First-principles data

Q: What does one-shot HSE06 on r2SCAN+rVV10 orbitals and geometries give for a freestanding (011)-oriented antipolar Pbca Hf$_{0.5}$Zr$_{0.5}$O$_2$ thin film with a thickness of 8 cation layers (indexing cell: 10.0 × 5.2 × 5.1 Å, cation order: alternating Hf/Zr planes, H$_2$O coverage: 3 per 73 Å² cell on each face) (remark: not checked against measurements)?
A: The ΔE vs. bulk m-phase (P21/c) and free H$_2$O at 0 K is 192.7 meV per cation and the ΔE$_{bulk}$ of the parent phase relative to the m-phase (P21/c) is 54.8 meV per cation.